RuIr3 [P4/mmm], Cu substituting for Ir (next to 8 Ir and 4 Ru), 1 in 24 by DFT (PBEsol) → energy of substitution 0.7 eV
InBi [P4/nmm] by DFT (PBEsol) → N(E) within ~0.2 eV of E_F 0.269 states/eV per atom, mean carrier speed at the Fermi energy 6.648 10⁵ m/s
BaSe2 [C2/c] by PET-OMAD-S+D3(BJ) (machine-learned potential) → formation energy -1.4 eV atom⁻¹
HfTiNbTe6 [Cm] by optB88-vdW → formation energy -0.7 eV atom⁻¹
(1 0 1)-oriented AgCu surface [P4/nmm], 8.3-Å-thick slab by optPBE-vdW → N(E) within ~0.2 eV of E_F 0.310 states/eV per atom
Hf3Si2 [P4/mbm], Ga substituting for Hf (4-fold site), 1 in 18 by vdW-DF3-opt2 → N(E) within ~0.4 eV of E_F 0.578 states/eV per atom
Hf4CuGaC2 [P-6m2], Li substituting for Cu, 1 in 4 by DFT (PBEsol) → energy of substitution 0.6 eV
(1 1 0)-oriented Sc5Co4Sn surface [P4/mmm], 8.7-Å-thick slab by HSE12s (remark: doubtful) → net spin moment 0.2 Bohr magnetons per atom